Calculated properties

r²SCAN+rVV10 gives Mo₃Rb₂As₃ [P-6m2] a shortest Mo–As bond length of 2.62 Å and a shortest Rb–As bond length of 3.39 Å.

r²SCAN+U gives K2Co2PaO6 [P1] a shortest Co–O bond length of 1.77 Å, a shortest Pa–O bond length of 2.11 Å and a shortest K–O bond length of 2.71 Å.

r2SCAN gives YTi3Bi4 [Fmmm] a shortest Ti–Bi bond length of 2.90 Å and a shortest Y–Bi bond length of 3.13 Å.

r2SCAN gives Zn₄Fe₃ [P6₃/m] a nearest-neighbour Fe–Fe distance of 2.54 Å, a shortest Fe–Zn bond length of 2.58 Å and a nearest-neighbour Zn–Zn distance of 2.58 Å.